HSE06 (relaxed in HSE06) gives one added water molecule (whole or as two hydroxyls) in amorphous InGaZnO4 of low density (4.75 g/cm³) (at a site beside a void where it rests at charge 0 as two hydroxyls, with O bonded to Zn at 2.01 Å, In at 2.29 Å, In at 2.30 Å, and O bonded to Ga at 1.91 Å, In at 2.35 Å) (remark: a learned potential made the glass; not checked against measurements, and a related check on crystals missed; one site in one model) an energy of the hydroxyl pair with respect to the undissociated molecule of -0.63 eV.
DFT-r2SCAN predicts that a single water molecule introduced into a-In$_{2}$O$_{3}$ (remaining whole or reacting to form two -OH groups) (at a site beside a void where it rests at charge 0 as two hydroxyls, with O bonded to In at 2.18 Å, In at 2.22 Å, In at 2.27 Å, and O bonded to In at 2.19 Å, In at 2.20 Å, In at 2.35 Å) (remark: a learned potential made the glass; not checked against measurements, and a related check on crystals missed; one site in one model) has an energy of the hydroxyl pair with respect to the undissociated molecule of -0.22 eV.
DD-PBE0 predicts that the H2O/2OH defect from one additional water molecule in amorphous In-Ga-Zn-O (cation composition 1:4:1) (at a site beside a void where it rests at charge 0 as a whole molecule, with O bonded to In at 2.24 Å) (remark: a learned potential made the glass; not checked against measurements, and a related check on crystals missed; one site in one model) has an energy of the hydroxyl pair with respect to the undissociated molecule of 0.02 eV.
DFT-HSE06 gives one added water molecule (whole or as two hydroxyls) in amorphous In-Ga-Zn oxide (In:Ga:Zn = 1:2:1) (at a site beside a void where it rests at charge 0 as two hydroxyls, with O bonded to Zn at 2.02 Å, Ga at 2.05 Å, Ga at 2.05 Å, and O bonded to Zn at 2.03 Å, In at 2.12 Å) (remark: a learned potential made the glass; not checked against measurements, and a related check on crystals missed; one site in one model) an energy of the hydroxyl pair with respect to the undissociated molecule of -0.45 eV.